First-principles data

Formula; Method; Remark; ΔE of dissociation at 0 K [eV]
gas-phase dissociation MoCpBr⁺ → MoBr⁺ + Cp; ωB97M-V//ωB97X-D3(BJ); "not checked against measurements; unsure, as CCSD(T) disagrees"; 5.13